Simulation summary

Task: estimate the ωB97X-D3(BJ) result for the transition state of the gas-phase ligand exchange SiH2I2 + Al(CH3)2Cl → SiHClI2 + AlH(CH3)2 (singlet path).
Answer: magnitude of the imaginary wavenumber 62 cm^-1, r_Si–Al (extra reactant–reactant bond) 2.90 angstrom, bond order (Mayer) of the additional Si···Al bonding interaction between the reactants 0.17 and total Hirshfeld charge of the reactant 1 fragment -0.11 e

Q: What does ωB97X-D3(BJ) give for the transition state of the gas-phase oxidative addition Ir(EtCp)(CO) + SiH2Cl2 → IrH(SiHCl2)(EtCp)(CO) (reaction in the triplet state)?
A: The magnitude of the imaginary wavenumber is 44 cm^-1, the total Hirshfeld charge of the reactant 1 fragment is 0.20 e and the net spin population on the first reactant fragment is 1.80.

Task: estimate the ωB97X-D3(BJ) result for the transition state of the gas-phase oxidative addition Pt(CH3)2(cod) + CH3CH2I → Pt(C2H5)(CH3)2(cod)I (singlet path; cod: 1,5-cyclooctadiene).
Answer: magnitude of the imaginary wavenumber 297 cm^-1 and total Hirshfeld charge of the reactant 1 fragment -0.05 e

Task: estimate the ωB97X-D3(BJ) result for the Ti(CH$_3$O)$_2$F$_2$ + CH$_3$OH → Ti(CH$_3$O)$_3$F + HF protolysis transition state in the gas phase (singlet-state reaction).
Answer: magnitude of the imaginary wavenumber 370 cm^-1 and total Hirshfeld charge of the reactant 1 fragment -0.06 e

Q: What does ωB97X-D3(BJ) give for the saddle point for the gas-phase WHF$_5$ + AlH$_3$ → WH$_2$F$_4$ + AlH$_2$F ligand-exchange reaction (step 2 of 2 along the singlet reaction coordinate)?
A: The magnitude of the imaginary wavenumber is 209 cm^-1, the r_W–Al (extra reactant–reactant bond) is 2.93 angstrom, the bond order (Mayer) of the additional W···Al bonding interaction between the reactants is 0.14, the r_F–Al (extra reactant–reactant bond) is 2.40 angstrom, the bond order (Mayer) of the additional F···Al bonding interaction between the reactants is 0.15 and the total Hirshfeld charge of the reactant 1 fragment is -0.12 e.

Task: estimate the ωB97X-D3(BJ) result for the transition state of the gas-phase ligand exchange Pt(CH3)2(cod) + GeH4 → PtH(CH3)(cod) + GeH3CH3 (singlet path, step 2 of 2; cod: 1,5-cyclooctadiene).
Answer: magnitude of the imaginary wavenumber 286 cm^-1, r_Pt–Ge (extra reactant–reactant bond) 2.57 angstrom, bond order (Mayer) of the additional Pt···Ge bonding interaction between the reactants 0.47 and total Hirshfeld charge of the reactant 1 fragment 0.12 e

Q: What does ωB97X-D3(BJ) give for the transition state of the gas-phase abstraction Rh(EtCp)(cod) + H → Rh(cyclo[C(CH2CH2)CHCHCHCH])(cod) + H2 (doublet path; cod: 1,5-cyclooctadiene)?
A: The magnitude of the imaginary wavenumber is 1358 cm^-1, the total Hirshfeld charge of the reactant 1 fragment is 0.04 e and the net spin population on the first reactant fragment is 0.61.

Q: What does ωB97X-D3(BJ) give for the Ta(CH$_3$)$_3$ClF + HF → Ta(CH$_3$)$_3$F$_2$ + HCl protolysis transition state in the gas phase (singlet-state reaction)?
A: The magnitude of the imaginary wavenumber is 237 cm^-1 and the total Hirshfeld charge of the reactant 1 fragment is 0.01 e.

Q: What does B3LYP-D4/C-PCM give for the first transition state in the aqueous cleavage of the Ti-N bond of Ti(OOH)(OH)2-NHTi(OH)3 (a cluster model of titanium nitride in peroxide) by H3PO4 (3 further explicit waters, etchant at 1 mol/L, a path on which the metal first binds the new group; at this point: Ti-O forms)?
A: The magnitude of the imaginary wavenumber is 157 cm^-1, the forming Ti–O bond distance is 2.421 angstrom and the angle between the incoming and leaving groups at the reaction center is 80 °.

Task: estimate the ωB97X-D3(BJ) result for the gas-phase abstraction TS connecting the reactants RhCl3 + GeH3 to the products RhCl2 + GeH3Cl (doublet path, step 1 of 2).
Answer: magnitude of the imaginary wavenumber 98 cm^-1, r_Rh–Ge (extra reactant–reactant bond) 2.66 angstrom, bond order (Mayer) of the additional Rh···Ge bonding interaction between the reactants 0.35, total Hirshfeld charge of the reactant 1 fragment -0.20 e and net spin population on the first reactant fragment 1.01

Q: What does ωB97X-D3(BJ) give for the transition state of the gas-phase protolysis Ta(CH3)3Cl2 + HCOOH → Ta(HCOO)(CH3)3Cl + HCl (singlet path)?
A: The magnitude of the imaginary wavenumber is 178 cm^-1 and the total Hirshfeld charge of the reactant 1 fragment is 0.01 e.

Task: estimate the ωB97X-V result for the ReCl$_5$ + HI → ReCl$_4$I + HCl protolysis transition state in the gas phase (reaction in the triplet state).
Answer: magnitude of the imaginary wavenumber 696 cm^-1, total Hirshfeld charge of the reactant 1 fragment -0.06 e and net spin population on the first reactant fragment 1.99

Q: What does ωB97X-D3(BJ) give for the transition state of the gas-phase ligand exchange TiCpCl3 + Al(CH3)3 → Ti(CH3)Cl3 + Al(CH3)2Cp (singlet path, step 1 of 2)?
A: The magnitude of the imaginary wavenumber is 147 cm^-1, the r_Ti–Al (extra reactant–reactant bond) is 2.87 angstrom, the bond order (Mayer) of the additional Ti···Al bonding interaction between the reactants is 0.19 and the total Hirshfeld charge of the reactant 1 fragment is -0.01 e.

Q: What does ωB97X-D3(BJ) give for the transition state for the gas-phase abstraction reaction In(CH$_3$)$_3$ + F → In(CH$_2$)(CH$_3$)$_2$ + HF (on the doublet potential energy surface)?
A: The magnitude of the imaginary wavenumber is 607 cm^-1, the r_In–F (extra reactant–reactant bond) is 2.31 angstrom, the bond order (Mayer) of the additional In···F bonding interaction between the reactants is 0.30, the total Hirshfeld charge of the reactant 1 fragment is 0.25 e and the net spin population on the first reactant fragment is 0.95.

Task: estimate the ωB97X-V result for the WH$_2$(O)F$_2$ + H$_2$ → WH$_3$(O)F + HF protolysis transition state in the gas phase (singlet-state reaction).
Answer: magnitude of the imaginary wavenumber 790 cm^-1, r_W–H (extra reactant–reactant bond) 1.99 angstrom, bond order (Mayer) of the additional W···H bonding interaction between the reactants 0.22 and total Hirshfeld charge of the reactant 1 fragment -0.09 e

Task: estimate the ωB97X-D3(BJ) result for the transition state of the gas-phase protolysis Ta(N(CH3)2)5 + N2H4 → Ta(N(CH3)2)4(NH2NH) + HN(CH3)2 (singlet-state reaction).
Answer: magnitude of the imaginary wavenumber 1395 cm^-1 and total Hirshfeld charge of the reactant 1 fragment 0.00 e

Task: estimate the ωB97X-D3(BJ) result for the transition state of the gas-phase ligand exchange SiH2(CH3)(N(CH3)2) + AlH3 → SiH3N(CH3)2 + AlH2(CH3) (singlet-state reaction).
Answer: magnitude of the imaginary wavenumber 185 cm^-1, r_Si–Al (extra reactant–reactant bond) 2.61 angstrom, bond order (Mayer) of the additional Si···Al bonding interaction between the reactants 0.29 and total Hirshfeld charge of the reactant 1 fragment 0.06 e

Task: estimate the ωB97X-D3(BJ) result for the transition state of the gas-phase oxidative addition Rh(acac) + HF → RhH(acac)F (triplet path; acac: acetylacetonate).
Answer: magnitude of the imaginary wavenumber 1055 cm^-1, total Hirshfeld charge of the reactant 1 fragment 0.21 e and net spin population on the first reactant fragment 1.97

Q: What does ωB97X-D3(BJ) give for the transition state of the gas-phase abstraction Rh(Me-amd)(CO)2 + CH3 → Rh(CH3NC(CH2)NCH3)(CO)2 + CH4 (doublet path; Me-amd: N,N'-dimethylacetamidinate)?
A: The magnitude of the imaginary wavenumber is 1724 cm^-1, the total Hirshfeld charge of the reactant 1 fragment is -0.03 e and the net spin population on the first reactant fragment is 0.47.

Q: What does ωB97X-D3(BJ) give for the Al(CH$_3$)$_2$Cl + PH$_3$ → Al(CH$_3$)(PH$_2$)Cl + CH$_4$ protolysis transition state in the gas phase (singlet-state reaction)?
A: The magnitude of the imaginary wavenumber is 1316 cm^-1, the r_Al–H (extra reactant–reactant bond) is 1.71 angstrom, the bond order (Mayer) of the additional Al···H bonding interaction between the reactants is 0.25 and the total Hirshfeld charge of the reactant 1 fragment is -0.03 e.

Task: estimate the ωB97X-D3(BJ) result for the transition state of the gas-phase abstraction GeH4 + CF3 → GeH3 + CHF3 (doublet path).
Answer: magnitude of the imaginary wavenumber 482 cm^-1, total Hirshfeld charge of the reactant 1 fragment 0.03 e and net spin population on the first reactant fragment 0.30

Task: estimate the ωB97X-D3(BJ) result for the activated complex through which H2S oxidatively adds to Mo(CO)5 in the gas phase to yield MoH(SH)(CO)5 (singlet path).
Answer: magnitude of the imaginary wavenumber 710 cm^-1, r_C–H (extra reactant–reactant bond) 1.79 angstrom, bond order (Mayer) of the additional C···H bonding interaction between the reactants 0.15 and total Hirshfeld charge of the reactant 1 fragment 0.17 e

Task: estimate the ωB97X-D3(BJ) result for the transition state of the gas-phase oxidative addition Ir(acac)(cod) + CH3CH2I → Ir(C2H5)(acac)(cod)I (singlet path; acac: acetylacetonate, cod: 1,5-cyclooctadiene).
Answer: magnitude of the imaginary wavenumber 405 cm^-1 and total Hirshfeld charge of the reactant 1 fragment -0.05 e

Q: What does ωB97X-D3(BJ) give for the gas-phase transition state leading from IrCl(CO)$_2$ and CH$_4$ to the oxidative-addition product IrH(CH$_3$)Cl(CO)$_2$ (singlet-state reaction)?
A: The magnitude of the imaginary wavenumber is 920 cm^-1 and the total Hirshfeld charge of the reactant 1 fragment is -0.05 e.